* GaN (0001) bearing three Cl atoms for each four Ga atoms of the top layer, recoil ejection of N from the surface, kick along the outward normal to the N atom, which has 4 N-Ga bonds to the surface and lies 2.76 Å below the highest atom, 1.05 nm² cell at 0 K, one trajectory after a recoil of 12.44 eV: r2SCAN molecular dynamics normal translational energy E_n of N at time 49.71 fs 0.83 eV, normal translational energy E_n of N at time 64.56 fs 0.92 eV, normal translational energy E_n of N at time 76.51 fs 0.94 eV, normal translational energy E_n of N at time 90.89 fs 0.93 eV